DFT results

ZnCN2 (I-4m2) by LDA → Debye temperature from elastic constants 338.0 K